Within DFT-PBEsol, a neutral lanthanum interstitial (La_i) in Chevrel-phase LaMo6S8 (30-atom host supercell) (remark: doubtful: the average over energy may be far from the value at the Fermi level itself, and can even change the other way) is found to have a density of states within about 0.4 eV of the Fermi energy of 0.154 states/eV per atom. Within DFT-PBE, RhCo3Ni (space group Imm2, orthorhombic) is found to have a density of states within about 0.4 eV of the Fermi energy of 1.206 states/eV per atom, a spin polarization around the Fermi energy of -42.04 % and a largest local magnetic moment (spin contribution) of 1.745 μ_B. Within r2SCAN+D4, a neutral hydrogen interstitial (H_i) in SrGa2H2 (space group P-3m1, trigonal) (30-atom host supercell) is found to have a density of states within about 0.4 eV of the Fermi energy of 0.101 states/eV per atom. A neutral Ge-on-Si antisite (site 4 of 6) in Si2CGe (space group Cm) (36-atom cell) was studied in DFT-PBEsol, where its density of states within about 0.4 eV of the Fermi energy equals 0.196 states/eV per atom. A neutral hydrogen interstitial (H_i) in Zr2AlN MAX phase (32-atom host supercell) was studied in DFT-r2SCAN, where its density of states within about 0.4 eV of the Fermi energy equals 0.351 states/eV per atom. Within DFT (LDA), IrPtNi2Si4 (space group Pm) is found to have a density of states within about 0.4 eV of the Fermi energy of 0.295 states/eV per atom. Within DFT-r2SCAN, HfTa4NbC6 (space group P2/m, monoclinic) is found to have a density of states within about 0.4 eV of the Fermi energy of 0.292 states/eV per atom. Measurements on Ni (Fm-3m) find an ordered moment of 0.6 μB (fcc, for Ni, 0 K, neutron diffraction). Within DFT (LDA), fcc Ni is found to have a density of states within about 0.4 eV of the Fermi energy of 1.507 states/eV per atom, a spin polarization around the Fermi energy of -62.98 % and a largest local magnetic moment (spin contribution) of 0.636 μ_B. When Fe0.6Ni0.4 (alloy, Fm-3m) is measured, the ordered moment is 2.44 μB (polycrystal, for Fe, 298 K, disordered, neutron scattering). Within DFT-PBE, Fe3Ni2 (space group P4/mmm, tetragonal) is found to have a density of states within about 0.4 eV of the Fermi energy of 0.796 states/eV per atom, a spin polarization around the Fermi energy of -21.18 % and a largest local magnetic moment (spin contribution) of 2.564 μ_B. Within optB88-vdW, a neutral vacancy on the sulfur sublattice (V_S) in HfTiSSe3 (space group P3m1, trigonal) (24-atom host supercell) is found to have a density of states within about 0.4 eV of the Fermi energy of 0.367 states/eV per atom. A neutral vacancy on the rhodium sublattice (V_Rh) (site 2 of 2) in Rh3IrO8 (space group C2/m, monoclinic) (24-atom host supercell) was studied in DFT-PBE, where its density of states within about 0.4 eV of the Fermi energy equals 0.680 states/eV per atom. Within DFT-r2SCAN, Ba2CaOsO6 (space group Fm-3m) is found to have a density of states within about 0.4 eV of the Fermi energy of 0.311 states/eV per atom, a spin polarization around the Fermi energy of 99.50 % and a largest local magnetic moment (spin contribution) of 0.973 μ_B.